compound & space group & system & theory & remark & result \\
\hline
adsorbate-free W (110) facet & - & surface W atom (bonded to H and 10 W, and to C of the adsorbate; level with the adsorbate-free surface's top heavy atom) beside the adsorbed product of the step AlMe3 → AlMe2* + Me*, coverage 0.88 per nm² & r2SCAN on r2SCAN+rVV10 geometries & the product may have lower forms & Bader charge of W (ground state) 0.13 e; Bader charge of W (with the core hole, counting its charge) -0.45 e \\
2H-WSe2 & P63/mmc & N on Se's site next to P on Se's site, 2H polytype, at the measured lattice, charge 0 & r²SCAN & - & Bader charge of W (one atom 1.5 Å from the defect's centre) 1.31 e; Bader charge of W (one atom 2.7 Å from the defect's centre) 1.32 e; Bader charge of W (one atom 2.8 Å from the defect's centre) 1.08 e; Bader charge of Se (mean over 2 atoms 2.8 Å from the defect's centre) -0.55 e; Bader charge of Se (one atom 3.3 Å from the defect's centre) -0.55 e; Bader charge of W (one atom 3.5 Å from the defect's centre) 1.32 e \\
Ru & Fm$\bar{3}$m & W_Ru at the (111) CTB & r²SCAN & - & Bader charge of W (on the site nearest the fault plane) 0.93 e; distance from W to its nearest atom (on the site nearest the fault plane) 2.659 Å; Bader charge of W (far from the fault) 0.89 e; distance from W to its nearest atom (far from the fault) 2.688 Å; relaxation volume (far from the fault) 2.4 Å³ \\
RuTi & Pm$\bar{3}$m & vacancy-mediated W diffusion, on Ru's site, paired with a vacancy of Ru & r²SCAN & - & Bader charge of W (at the transition state) -1.16 e; magnetic moment of W (at the transition state) 0.0 μB; relaxation volume (at the transition state) 4.3 Å³; shortest W-Ti distance (at the transition state) 2.65 Å; shortest W-Ru distance (at the transition state) 3.03 Å \\